crystal & space group & system & functional & result \\
\hline
rock-salt LaTe & Fm-3m & (100) surface & DFT-r2SCAN & workfunction 2.80 eV \\
Be₄Si₃BC₃N & R3m & (0001) face & DFT-r2SCAN & surface energy σ 1.42 J m⁻² \\
ordered In₀.₂₅Al₀.₇₅Sb & Pmn2₁ & - & DD-r²SCANH with spin-orbit coupling & DD-r2SCANH minimum direct gap minus fundamental gap 0.03 eV \\
Hg₂Zn₃₃IrTe₃₆ & Pmm2 & - & DFT-r2SCAN & average volume per atom 28.8 Å3/atom \\